Calculated properties

Within hybrid DFT (HSE06), Ti3MoWAl [I4/mmm] is found to have a formation energy from the elements of -0.18 eV per atom.